Calculated properties

We ran BEEF-vdW + harmonic transition-state theory on rescaled rev-vdW-DF2 geometries and vibrations on inward carbon diffusion at ZrSi2(021) (Si-terminated) (axes c < a < b, 1.6 C atoms/nm², from its most stable site up to 2.58 Å deep to that 2.58 to 5.16 Å deep) (remark: not checked against measurements; a host atom moved far off its site) and found that its log10 of the rate constant in s⁻¹ (200 °C) is -11.7, its log10 of the rate constant in s⁻¹ (300 °C) is -7.4 and its log10 of the rate constant in s⁻¹ (400 °C) is -4.4. When the abstraction reaction Cl + Rh(Me-amd)(CO)2 → HCl + Rh(CH3NC(CH3)NCH2)(CO)2 (gas phase) (Me-amd: N,N'-dimethylacetamidinate) is calculated with transition-state theory with Eckart tunneling on PBE0-D3(BJ)//ωB97X-D3(BJ) (remark: not checked against measurements; in ωB97M-V at 300 °C it's limited by collisions, so only an upper bound; overstated, as the saddle lies below the reactants), the log10 of the rate constant in cm³ molecule⁻¹ s⁻¹ (100 °C, high-pressure limit) is -9.4, the log10 of the rate constant in cm³ molecule⁻¹ s⁻¹ (200 °C, high-pressure limit) is -9.3, the log10 of the rate constant in cm³ molecule⁻¹ s⁻¹ (300 °C, high-pressure limit) is -9.3 and the log10 of the rate constant in cm³ molecule⁻¹ s⁻¹ (400 °C, high-pressure limit) is -9.3. We ran r2SCAN on a Ga atom (bonded to 4 O; 3.54 Å from the defect) at interstitial H (charge -1; as H on metal; nearest metals Ga at 1.5 Å, Ga at 3.3 Å, Zn at 3.3 Å, Ga at 3.3 Å and Ga at 3.4 Å) in amorphous ternary oxide containing gallium and zinc in a mole ratio of 2 to 1 (remark: not checked against measurements; a learned potential made the glass; usually not the lowest form at this charge; includes a lasting rearrangement of the glass; without the cell's charged background, about 0.2 eV higher per unit of positive charge; with the core hole its sign may differ) and found that its initial-state Ga 1s binding-energy shift (relative to its element's mean in the defect-free film) is 0.24 eV and its initial-state Ga 1s binding-energy shift (relative to the same atom without the defect) is -0.02 eV. When an interstitial silver atom in t-Te is calculated with DD-RSH-CAM, the distance from the Ag atom to its nearest neighbour, Te (charge +1) is 2.84 Å. When the reaction AlH3(N(CH3)3)* → AlH3* + N(CH3)3* on Al/Rh-terminated RhAl(110) precovered with 15.8 Al per nm² (1.01 nm² surface supercell) is calculated with RPBE//rev-vdW-DF2 (remark: the surface itself rearranges; an adsorbed state may be short-lived; the barrier may be too high, as the path starts above the reactants' lowest state), the activation barrier from the adsorbed reactant is 0.58 eV. When the reaction Ta-N-H* + TiCl4 → Ta-N-TiCl3* + HCl (next cycle's ligand exchange; following N-H* + TaCl5 → N-TaCl4* + HCl and then N-TaCl4* + NH3 → N-TaCl3(NH2)* + HCl and then N-TaCl3(NH2)* + NH3 → N-TaCl2(NH2)2* + HCl and then N-TaCl2(NH2)2* + NH3 → N-TaCl(NH2)3* + HCl and then N-TaCl(NH2)3* + NH3 → N-Ta(NH2)4* + HCl; the grafted Ta is bonded to one NH of the surface) on β-Si3N4(0001) surface with 6.0 NH2/nm² and 6.0 NH/nm² (1.50 nm² surface cell) is calculated with RPBE//r2SCAN+rVV10 (remark: r2SCAN+rVV10 missed its lab check on barriers; a higher saddle may lie on the way; the saddle covers only a later part of the step), the activation barrier (from the start of the path) is 0.99 eV, the transition-state energy (relative to the separated reactants) is 0.41 eV and the overall barrier (largest rise from any state to a later one, desorption included) is 0.99 eV. When Ruddlesden-Popper Sr5Ti4O13 with 2 Pb for Sr in 2 formula units (lowest arrangement found, stress-free, space group P-1) is calculated with LDA (remark: not checked against measurements), the theoretical band gap is 1.48 eV. We ran PBEsol at r2SCAN's lattice on Sc on Al's site next to Si on Al's site in wurtzite AlN (space group P63mc) (charge +1, C1 symmetry) and found that its mean distance from Si to 4 N neighbours (for the defect's Si) is 1.773 Å. We ran ωB97M-V/C-PCM//B3LYP-D4 on Si(OH)3-Si(GeH3)3 as a SiGe cluster model, Si-Si bond oxidized by CH3CO3H(aq) (stepwise oxidative pathway, 1 M etchant, 3 added explicit waters) (remark: this method missed its lab check; the change with temperature is unreliable) and found that its log10 of the Eyring rate per bond in s⁻¹ (80 °C, 1 mol/L of etchant) is -1.8. We ran HSE06 on r2SCAN geometries on a Zn atom (bonded to 4 O; 2.24 Å from the defect) at an O vacancy (charge +2; the missing O was bonded to 1 In, 2 Ga and 1 Zn; nearest metals Zn at 2.2 Å, Ga at 2.3 Å, Ga at 2.3 Å, In at 2.5 Å and Ga at 3.3 Å) in non-crystalline In–Ga–Zn oxide with [In]:[Ga]:[Zn] = 2:3:1 (remark: such values missed their lab check; a learned potential made the glass; includes a lasting rearrangement of the glass) and found that its quadrupole coupling C_Q of ⁶⁷Zn is 25.4 MHz. When gaseous InCl2I (name: dichloroiodoindium) is calculated with binary-encounter-Bethe (BEB) theory on G0W0 levels//ωB97X-D3(BJ) (remark: this method missed its lab check), the peak total electron-impact ionization cross section is 15.7 Å². When Si-N scission by HO2⁻(aq) (no O-O scission in the anion, SiCN modeled as the cluster Si(CH3)3-NHSiH3) (direct mechanism with no adduct intermediate, 3 additional explicit waters, etchant concentration 1 mol/L) is calculated with ωB97M-V/C-PCM//B3LYP-D4 (remark: this method missed its lab check), the Gibbs energy of the reactant complex relative to the separated reactants (25 °C) is 34.3 kJ/mol, the Gibbs energy of the transition state relative to the separated reactants (Si-O forms, Si-N breaks and H transfer, 25 °C) is 84.3 kJ/mol and the Gibbs energy of the product complex relative to the separated reactants (25 °C) is -3.1 kJ/mol. When an O atom (bonded to 3 In at 2.06 to 2.08 Å) in amorphous In-Zn oxide (In:Zn = 5:1) (defect-free, quenched sample 6) is calculated with HSE06 on r2SCAN geometries (remark: such values missed their lab check; a learned potential made the glass), the quadrupole coupling C_Q of ¹⁷O is 2.62 MHz. We ran CCSD(T)//ωB97X-D3(BJ) on the gas-phase reaction YCl3 + HCOOH → Y(HCOO)Cl2 + HCl (remark: the same calculation in ωB97M-V missed its lab check on transition metals' reaction enthalpies) and found that its reaction enthalpy at 298 K is -58.3 kJ/mol. When Mo((CH3)3CN)2(N(CH3)2)2 adsorbed on Mo(321) precovered with 3.0 N(CH3)2 per nm² (1.67 nm² surface supercell) is calculated with RPBE//rev-vdW-DF2 (remark: the same calculation in rev-vdW-DF2 missed its lab check on clean surfaces; the program warned about an electronic state; an adsorbed state may be short-lived; it binds differently on the clean surface), the change in adsorption energy from the clean surface (positive if weaker) is 1.15 eV. When an ordered monolayer of the carboxylic acid C13H26O2 (R-COOH → RCOO* + ½ H2, R = dodecyl) on bare Pt(111) substrate (molecular coverage 3.75 nm⁻², 1 per periodic cell) is calculated with optB88-vdW on rev-vdW-DF2 geometries (remark: not checked against measurements), the reaction energy per molecule (from the uncoated surface and the gas, negative if favourable) is -1.68 eV. When the reactant complex of the gas-phase protolysis InF3 + (CH3)2NNH2 → In(CH3N(CH3)NH)F2 + HF (singlet) is calculated with PBE0-D3(BJ)//ωB97X-D3(BJ) (remark: not checked against measurements), the enthalpy at 298 K relative to the separated reactants is -153.0 kJ/mol. When a C atom (bonded to 3 H and C; one of 2 alike) of intact adsorbed iPrOH on adsorbate-free W(110) (0.88 nm⁻² coverage) is calculated with PBEsol ΔSCF on r2SCAN+rVV10 geometries (remark: not checked against measurements; the hole is probably overscreened in this small cell), the core-level C 1s binding-energy shift (relative to C bonded to 3 H and C in gaseous iPrOH, a mean over 2 such atoms, after adding the adsorbate-free surface's work function) is -0.42 eV. We ran r2SCAN + T-matrix on a substitutional hydrogen impurity at the selenium site in sphalerite ZnSe (relaxed off-site H configuration, +1 charge state) (remark: not checked against measurements; the defect's scattering is probably a little low; a charged defect's resonance can depend on the cell's size) and found that its lowest resonant phonon-scattering frequency (sharp or broad, from the scattering phase shifts) is 2.3 THz. We ran r2SCAN on an O atom (bonded to 1 In and 2 Ga; 3.12 Å from the defect) at an O vacancy with one H 3.7 Å away (charge -1; as H on metal; the missing O was bonded to 2 Ga and 1 Zn; the metals nearest to the vacant site are Zn at 1.4 Å, In at 1.9 Å, Zn at 2.3 Å, Ga at 3.0 Å and Zn at 3.3 Å) in non-crystalline In–Ga–Zn oxide with [In]:[Ga]:[Zn] = 1:1:2 (remark: not checked against measurements; a learned potential made the glass; metals trap two of the electrons, and in HSE06 such forms are almost never as stable as charge +1; without the cell's charged background, about 0.2 eV higher per unit of positive charge; with the core hole its sign may differ) and found that its initial-state O 1s binding-energy shift (relative to its element's mean in the defect-free film) is 0.47 eV and its initial-state O 1s binding-energy shift (relative to the same atom without the defect) is 0.01 eV. We ran r2SCAN+rVV10 on the reaction Zn(N2H4)* + 2 F* → Zn vacancy + ZnF2(N2H4)(g) at a top Zn atom (originally bonded to 5 F) on ZnF2(110) (1.65 nm² cell) (remark: not checked against measurements) and found that its desorption energy of the etch product is 5.28 eV. We ran HSE06 on beryllium interstitial migration in zircon-type HfSiO4 (path: the lowest for long-range travel along one line, charge +2) (remark: not checked against measurements) and found that its migration barrier is 0.36 eV, its migration volume (positive if pressure raises the barrier) is 0.6 Å³, its slope of the migration barrier with tensile biaxial strain in the (001) plane is -30 meV/%, its slope of the migration barrier with tensile strain under uniaxial stress along [100] (minimum over orientations) is -19 meV/% and its slope of the migration barrier with tensile strain under uniaxial stress along [100] (maximum over orientations) is -10 meV/%. When the transition state of the gas-phase ligand exchange Sc(MeCp)3 + Al(CH3)3 → Sc(MeCp)2(CH3) + Al(MeCp)(CH3)2 (step 1 of 2 on the singlet surface) is calculated with ωB97X-D3(BJ), the Al-C distance (bond that the reaction forms) is 2.60 Å and the Al-C Mayer bond order (bond that the reaction forms) is 0.25. We ran r2SCAN+rVV10 on W(NtBu)2(NMe2)2 adsorbed on bare TiN(111), ending in Ti (0.68 intact molecules per nm²) (remark: partly dissociated, with a bond stretched by over 18%; may include a change of the slab's magnetic state; the slab's magnetism is unchecked; the slab's magnetism is probably much exaggerated; at best metastable, as a reacted form is lower in r2SCAN+rVV10) and found that its net Bader charge on the adsorbate is -3.15 e, its work function change on adsorption is -1.61 eV and its magnitude of the adsorbate's Hirshfeld spin moment is 0.69 μB. We ran HISS on a complex of an interstitial hydrogen atom and a substitutional carbon impurity at the oxygen site in bixbyite In2O3 (space group Ia-3, no. 206) (net magnetization 1 μB (q = 0), 0 μB (q = -1)) (remark: one charge is never the lowest (negative U)) and found that its mass-weighted displacement ΔQ between the charge states (0/-1) is 3.30 amu^½ Å and its largest displacement of an atom between the charge states (0/-1) is 0.54 Å. When one impact of a neutral 35 eV Ar atom on p(2×2)-reconstructed Si(100) (initially bare, buckled dimers) after an uptake of 13.5 F atoms nm⁻² (projectile launched perpendicular to the surface, aimed to miss fluorine at height 1.0 Å by 0.72 Å and silicon at depth 0.2 Å by 1.81 Å, 0 K substrate, negative depths lie above the highest host atom) is calculated with r2SCAN molecular dynamics (remark: one trajectory, not a mean), the kinetic energy of the projectile (at 1 fs) is 35.01 eV, the kinetic energy of the projectile (at 6 fs) is 34.89 eV, the kinetic energy of the projectile (at 11 fs) is 33.40 eV, the kinetic energy of the projectile (at 16.4 fs) is 24.53 eV, the kinetic energy of the projectile (at 18.8 fs) is 18.63 eV and the kinetic energy of the projectile (at 23.3 fs) is 12.89 eV. When an In atom (neighbours O at 2.18, 2.18, 2.19, 2.21, 2.28 and 2.36 Å; nearest metal In at 3.17 Å) in non-crystalline In–Ga–Zn oxide with [In]:[Ga]:[Zn] = 5:1:3 (melt-quench model no. 6, without defects) is calculated with r2SCAN ΔSCF (remark: not checked against measurements; a learned potential made the glass), the core-level In 3d binding-energy shift (relative to its element's mean in the defect-free film) is 0.08 eV. When a parallel bilayer of GaSe-type AlSe on GaSe with its upper layer shifted 5/6 of the cell's long diagonal from AbbA AbbA stacking (sites lettered from the bottom, anions in capitals, strained to a common lattice, AbbA BccB is at 1/3) is calculated with r2SCAN+rVV10 (remark: not checked against measurements), the energy relative to AbbA BccB stacking is 38.81 meV per unit cell, the interlayer spacing between the facing atomic planes is 3.696 Å and the electrostatic potential step (vacuum above minus below) is 21.8 mV. When a Si dangling bond with C, C, N back bonds plus an extra Cl, near the interface of nitrided SiO2 and 4H-SiC(11-20) (0.7 Å into the 4H-SiC from interface 1) is calculated with HISS (remark: one site in one model; shallow levels aren't counted; a lower structure may be missing; includes a wider rearrangement of the stack), the stable charge across the gap of 4H-SiC is 0.00 e. When an interstitial boron atom in α-quartz SiO2 (space group P3221, no. 154) (total spin moment of 0 μB in the -1 charge state and 1 μB in the -2 charge state, with a metastable structure in the -2 charge state) is calculated with DD-r2SCAN (remark: such values missed their lab check), the relaxation energy (charge -1, from the geometry of charge -2) is 1.36 eV, the Huang Rhys factor (charge -1, from the geometry of charge -2) is 44, the effective phonon energy (charge -1, along the -1/-2 configuration coordinate) is 24 meV, the relaxation energy (charge -2, from the geometry of charge -1) is 1.35 eV, the Huang Rhys factor (charge -2, from the geometry of charge -1) is 36 and the effective phonon energy (charge -2, along the -1/-2 configuration coordinate) is 31 meV. When the reaction O(surface) + 2 HF(g) → 2 F(surface) + H2O(g) on tetragonal SrTiO3(001) (TiO2 termination), clean at the outset, after O→F exchange of 9.9 O per nm² with 2 F per O removed (surface unit cell of 1.21 nm²) is calculated with HSE06//r2SCAN+rVV10 (remark: not checked against measurements; a rebuilt layer, which a real surface needn't reach; the slab may be too thin), the mean reaction energy (from zero up to this coverage) is -2.07 eV and the mean reaction energy (from 7.4 per nm² up to this coverage) is -1.95 eV. When an O atom (bonded to C, and to Ru of the surface; one of 2 alike) of intact adsorbed dicobalt hexacarbonyl tert-butylacetylene on bare RuAl(110) (coverage 1.00 per nm²) is calculated with r2SCAN ΔSCF on r2SCAN+rVV10 geometries (remark: not checked against measurements; partly dissociated, with a bond stretched by over 18%; at best metastable, as a reacted form is lower), the core-level O 1s binding-energy shift (relative to O bonded to C in gaseous CCTBA, after adding the adsorbate-free surface's work function) is -3.99 eV, the initial-state part of the O 1s shift (relative to O bonded to C in gaseous CCTBA, after adding the adsorbate-free surface's work function) is -1.03 eV and the final-state (screening) part of the O 1s shift (relative to O bonded to C in gaseous CCTBA, after adding the adsorbate-free surface's work function) is -2.96 eV.